Computed values

Crystal & System & Method & Remark & Reaction energy for passivation exchanging atoms with gas-phase O2 and N2, Fermi level at mid-gap of Al0.25Ga0.75N, exothermic negative [eV] \\
\hline
O_N at an interfacial N dangling bond with three Ga back-bonds in Si3N4 on the polar faces of Al0.25Ga0.75N & 1.0 Å into the Al0.25Ga0.75N from its (000-1) nitrogen-face interface with Si3N4 (interface 2) & hybrid DFT (HSE06) & one site in one model; not checked against measurements & -4.00 \\